Calculated properties

## model SiOCH: methylated a-SiO2, 2.8 Si-CH3 nm⁻², 1.4 OH nm⁻², reaction [C5H9N2]* + RuO4 → [C5H9N2]O2RuO2* at a full inhibitor layer of 1,3-dimethylimidazol-2-ylidene (bound by IMe + H* → C5H9N2*; 0.7 per nm²), supercell area 1.45 nm², p_gas = 10 Pa
transition-state theory on HSE06-D3(BJ)//r2SCAN+rVV10 results
remark: not checked against measurements; a product has no bond to the surface, and might desorb; an unconfirmed saddle; one patch of a glass that a learned potential made; the slab may have a lower form; with estimated vibrations
log10 of the back-reaction rate constant in s⁻¹ at 250 °C: -5.6

## W (110), bare, reaction MoCp2H2 → C10H11Mo* + H* (by C-H scission; MoCp2H2 = bis(cyclopentadienyl)dihydridomolybdenum) at a full inhibitor layer of acetic acid (bound by AcOH → C2H3O2* + ½ H2; 7.4 per nm²), less one molecule per cell,, supercell area 1.48 nm², p_gas = 10 Pa
transition-state theory on r2SCAN+rVV10 results
remark: not checked against measurements; a higher saddle may lie on the way; a product has no bond to the surface, and might desorb; with estimated vibrations
log10 of the back-reaction rate constant in s⁻¹ at 250 °C: -3.5

## bare TiN(100), reaction [C2H5O]* + MoF6 → F* + [C2H5O]MoF5 at a full inhibitor layer of ethanol (bound by EtOH → C2H5O* + ½ H2; 6.7 per nm²), 1.78 nm² cell, gas at 10 Pa
transition-state theory on optB88-vdW//r2SCAN+rVV10 results
remark: not checked against measurements; each molecule is taken to wait as the bound ion; from a constrained structure, not a true saddle; other bonds change too; with estimated vibrations
log10 of the back-reaction rate constant in s⁻¹ at 400 °C: 4.7

## Ru (0001), bare, reaction C4H7O* + H2O → butanal + OH* at a full inhibitor layer of butanal (bound by butanal → C4H7O* + ½ H2; 3.8 per nm²), supercell area 1.57 nm², p_gas = 10 Pa
transition-state theory on optB88-vdW//r2SCAN+rVV10 results
remark: r2SCAN+rVV10 missed its lab check on layers' densities and losses
log10 of the back-reaction rate constant in s⁻¹ at 250 °C: 11.4
log10 of the reactive sticking coefficient at 250 °C: -5.9

## Mo (110), bare, reaction Mo(PhEt)2 → C16H19Mo* + H* (by C-H scission; Mo(PhEt)2 = bis(ethylbenzene)molybdenum) at a full inhibitor layer of acetic acid (bound by AcOH → C2H3O* + O* + ½ H2; 3.9 per nm²), supercell area 1.54 nm², p_gas = 10 Pa
transition-state theory on optB88-vdW//r2SCAN+rVV10 results
remark: not checked against measurements; with estimated vibrations
log10 of the back-reaction rate constant in s⁻¹ at 250 °C: 7.2
log10 of the reactive sticking coefficient at 250 °C: -16.9

## amorphous HfO2 with 6.7×10¹⁴ OH/cm², reaction O-H* + Hf(OtBu)4 → O-Hf(OtBu)3* + tBuOH (Hf(OtBu)4 = tetrakis(tert-butoxo)hafnium) at a full inhibitor layer of aniline (bound by aniline + OH* → C6H6N* + H2O; 4.2 per nm²), supercell area 1.19 nm², p_gas = 10 Pa
transition-state theory on r2SCAN+rVV10 results
remark: not checked against measurements; a surface atom is drawn up, over an unknown barrier; an unconfirmed saddle; one patch of a glass that a learned potential made; with estimated vibrations
log10 of the back-reaction rate constant in s⁻¹ at 250 °C: 10.4
log10 of the reactive sticking coefficient at 250 °C: -25.6

## amorphous MoO3 with 4.1 × 10¹⁴ OH/cm² (model of Mo native oxide), reaction RuO4 → RuO4 (which only trades O with the surface, and is left with no bond to it), supercell area 1.46 nm², p_gas = 10 Pa
transition-state theory on ωB97M-V//r2SCAN+rVV10 results
remark: r2SCAN+rVV10 missed its lab check on sticking probabilities; a product has no bond to the surface, and might desorb; an upper limit; from a constrained structure, not a true saddle; one patch of a glass that a learned potential made; with estimated vibrations
log10 of the back-reaction rate constant in s⁻¹ at 250 °C: -1.2

## amorphous Al2O3 with 7.2×10¹⁴ OH/cm², reaction O-H* + GeCl4 → O-GeCl3* + HCl, supercell area 1.11 nm², p_gas = 10 Pa
transition-state theory on optB88-vdW//r2SCAN+rVV10 results
remark: r2SCAN+rVV10 missed its lab check on sticking probabilities; one patch of a glass that a learned potential made; the slab has a lower form
log10 of the back-reaction rate constant in s⁻¹ at 250 °C: 9.1
log10 of the reactive sticking coefficient at 250 °C: 0.0

## Cu (111), bare, reaction [C4H6O2]H* + RuO4 → [C4H6O2]ORuO2(OH)* at a full inhibitor layer of butanoic acid (bound by nPrCOOH → C4H7O2* + ½ H2; 6.1 per nm²), supercell area 1.48 nm², p_gas = 10 Pa
transition-state theory on optB88-vdW//r2SCAN+rVV10 results
remark: not checked against measurements; an unconfirmed saddle; with estimated vibrations
log10 of the back-reaction rate constant in s⁻¹ at 250 °C: -5.2
log10 of the reactive sticking coefficient at 250 °C: -9.6

## amorphous Si3N4 with 4.3×10¹⁴ cm⁻² NH2 and 4.3×10¹⁴ cm⁻² NH, reaction N-H* + SiPh(OMe)3 → N-SiPh(OMe)2* + MeOH (SiPh(OMe)3 = trimethoxy(phenyl)silane), supercell area 1.16 nm², p_gas = 10 Pa
transition-state theory on HSE06-D3(BJ)//r2SCAN+rVV10 results
remark: r2SCAN+rVV10 missed its lab check on sticking probabilities; its edge-sharing tetrahedra may be unusually reactive; one patch of a glass that a learned potential made; the slab has a lower form
log10 of the back-reaction rate constant in s⁻¹ at 250 °C: 2.9
log10 of the reactive sticking coefficient at 250 °C: -9.6